Compound & Case & Theory & Remark & Longest carbon-oxygen bond length in the adsorbate [Å] & Intramolecular Co–N bond length of the adsorbed species [Å] & Intramolecular N–O bond length of the adsorbed species [Å] \\
\hline
Co(CO)3(NO) adsorbed on Si-terminated CoSi2(111) precovered with 5.4 Co per nm² & 1.12 nm² cell & rev-vdW-DF2 & an adsorbed state may be short-lived; it may split as it lands & 1.17 & 1.90 & 1.27 \\